DFT results

optB88-vdW//rev-vdW-DF2 gives the reaction RhCl(PF3)2* + H* → Rh(PF3)2* + HCl* on Rh(211) precovered with 11.2 H per nm² (1.78 nm² cell) (remark: the same calculation in rev-vdW-DF2 missed its lab check on clean surfaces' barriers; the clean surface was searched harder than the layer; only an estimate, as no saddle converged; a reactant or product has no intact minimum; the clean surface's value is doubtful) an energy of the transition state less that on the clean surface, both relative to the gas of 1.06 eV. rev-vdW-DF2 gives the decomposition of surface-bound MoCl<sub>5</sub> to surface-bound MoCl<sub>4</sub> and Cl on Mo(321) with 10.8 coadsorbed H atoms per nm² (A = 1.11 nm²) (remark: this method missed its lab check on clean surfaces' barriers; the saddle has no imaginary mode on a rigid slab; the layer rearranges into a higher form than its reference, and a lower one may exist; the clean surface was searched harder than the layer; the clean surface's value is doubtful; further bonds break past the saddle) an energy of the transition state less that on the clean surface, both relative to the gas of 1.85 eV. r2SCAN+rVV10//rev-vdW-DF2 gives the reaction AlH3(N(CH3)3)* → AlH2(N(CH3)3)* + H* on Al-terminated Al3Ti(110) precovered with 3.6 N(CH3)2 per nm² (A = 1.4 nm²) (remark: the same calculation in rev-vdW-DF2 missed its lab check on clean surfaces' barriers; the layer rearranges into a higher form than its reference, and a lower one may exist; it binds differently on the clean surface) an energy of the transition state less that on the clean surface, both relative to the gas of 1.34 eV. r2SCAN+rVV10//rev-vdW-DF2 gives the bond scission step NiCl<sub>2</sub>* → NiCl* + Cl* on the Ni/Si-terminated (111) facet of NiSi at an initial coverage of 5.2 I* per nm² (A = 1.16 nm²) (remark: the same calculation in rev-vdW-DF2 missed its lab check on clean surfaces' barriers; the barrier may be too high, as the path starts above the reactants' lowest state; the saddle has no imaginary mode on a rigid slab; the layer rearranges into a higher form than its reference, and a lower one may exist; the saddle is mainly another motion than the bond's breaking) an energy of the transition state less that on the clean surface, both relative to the gas of 1.56 eV. rev-vdW-DF2 predicts that the reaction Ni(CH2CHCH2)2* + H* → Ni(CH2CHCH2)* + CH3CHCH2* on Ni-terminated δ-Ni2Si(100) (axes b < a < c) precovered with 7.6 H per nm² (1.05 nm² cell) (remark: this method missed its lab check on clean surfaces' barriers; the layer rearranges into a higher form than its reference, and a lower one may exist; it binds differently on the clean surface) has an energy of the transition state less that on the clean surface, both relative to the gas of 0.60 eV. rev-vdW-DF2 gives the reaction Si2Cl6* → 2 SiCl3* on Si-terminated IrSi(011) (axes b < a < c) precovered with 3.8 PF3 per nm² (A = 1.57 nm²) (remark: this method missed its lab check on clean surfaces' barriers; only an estimate, as no saddle converged; the clean surface's value is doubtful; it binds differently on the clean surface) an energy of the transition state less that on the clean surface, both relative to the gas of 1.50 eV. rev-vdW-DF2 gives the reaction Si2H6* → 2 SiH3* on Si-terminated CoSi2(111) precovered with 0.7 iPr-dad per nm² (1.49 nm² cell, iPr-dad: 1,4-diisopropyl-1,4-diazabutadiene) (remark: this method missed its lab check on clean surfaces' barriers; the clean surface's cell may differ in width) an energy of the transition state less that on the clean surface, both relative to the gas of -0.08 eV. RPBE//rev-vdW-DF2 predicts that HCOOH* → COOH* + H* on Cp-precovered Ru(0001) (1.3 Cp/nm²) (A = 1.59 nm²) (remark: the clean surface's cell may differ in width) has an energy of the transition state less that on the clean surface, both relative to the gas of 0.13 eV. rev-vdW-DF2 gives Si<sub>2</sub>H<sub>6</sub>* → 2 SiH<sub>3</sub>* on Si-terminated NbSi<sub>2</sub>(10-12) with 13.7 nm⁻² of preadsorbed Si (A = 1.53 nm²) (remark: this method missed its lab check on clean surfaces' barriers; the layer has a lower arrangement that the search missed; it binds differently on the clean surface; the clean surface's value is doubtful) an energy of the transition state less that on the clean surface, both relative to the gas of 1.26 eV. r2SCAN+rVV10//rev-vdW-DF2 predicts that the reaction TaCl<sub>5</sub>* + Al* -> TaCl<sub>4</sub>* + AlCl* on aluminum-terminated Al<sub>3</sub>Ta(110) precovered with 17.2 Al/nm² (A = 1.4 nm²) (remark: the same calculation in rev-vdW-DF2 missed its lab check on clean surfaces' barriers) has an energy of the transition state less that on the clean surface, both relative to the gas of 0.84 eV. r2SCAN+rVV10//rev-vdW-DF2 gives SiH<sub>2</sub>Cl<sub>2</sub>* → SiHCl<sub>2</sub>* + H* on a RuSi(110) slab (CsCl type, Ru/Si-terminated) with a preadsorbed Si coverage of 14.4 nm⁻² (A = 0.97 nm²) (remark: the same calculation in rev-vdW-DF2 missed its lab check on clean surfaces' barriers; it binds differently on the clean surface) an energy of the transition state less that on the clean surface, both relative to the gas of 1.95 eV. rev-vdW-DF2 gives the reaction Ir(MeCp)(chd)* → Ir(cyclo[C(CH2)CHCHCHCH])(chd)* + H* on Ir(211) precovered with 5.5 H per nm² (1.82 nm² cell, chd: 1,3-cyclohexadiene) (remark: this method missed its lab check on clean surfaces' barriers; it binds differently on the clean surface) an energy of the transition state less that on the clean surface, both relative to the gas of 0.50 eV. rev-vdW-DF2 predicts that the reaction SiH3N(CH3)2* → SiH2N(CH3)2* + H* on Si-terminated PtSi(011) (axes b < a < c) precovered with 17.7 Pt per nm² (1.58 nm² cell) (remark: this method missed its lab check on clean surfaces' barriers; the saddle has no imaginary mode on a rigid slab; it binds differently on the clean surface) has an energy of the transition state less that on the clean surface, both relative to the gas of -0.23 eV. r2SCAN+rVV10//rev-vdW-DF2 predicts that the reaction Rh(CH2CHCH2)(CO)2* → Rh(CH2CHCH2)(CO)* + CO* on Si-terminated MnP-type RhSi(011) (axes b < a < c) precovered with 20.2 Rh per nm² (A = 1.58 nm²) (remark: the same calculation in rev-vdW-DF2 missed its lab check on clean surfaces' barriers; the surface itself rearranges; the clean surface's value is doubtful; it binds differently on the clean surface) has an energy of the transition state less that on the clean surface, both relative to the gas of -2.44 eV. optB88-vdW//rev-vdW-DF2 predicts that the elementary step Si<sub>3</sub>H<sub>8</sub>* → SiH<sub>3</sub>SiHSiH<sub>3</sub>* + H* on the Si termination of TaSi<sub>2</sub>(10-12) at 15.7 nm⁻² F precoverage (A = 1.53 nm²) (remark: the same calculation in rev-vdW-DF2 missed its lab check on clean surfaces' barriers; the layer has a lower arrangement that the search missed; the surface itself rearranges; counts from the reactant's rearranged layer; the top may be too high, as its layer is in a higher form than the reactant's; the search may have missed a lower arrangement of the layer; may include a further rebuilding of the surface; it binds differently on the clean surface) has an energy of the transition state less that on the clean surface, both relative to the gas of 1.39 eV. r2SCAN+rVV10//rev-vdW-DF2 predicts that the reaction Ru(acac)2(CO)2* → Ru(acac)(CO)2* + acac* on Al-terminated RuAl(100) precovered with 14.9 Al per nm² (1.61 nm² cell, acac: acetylacetonate) (remark: the same calculation in rev-vdW-DF2 missed its lab check on clean surfaces' barriers; the layer is metastable; the clean surface was searched harder than the layer; DFT didn't follow the whole path; it binds differently on the clean surface) has an energy of the transition state less that on the clean surface, both relative to the gas of 2.07 eV.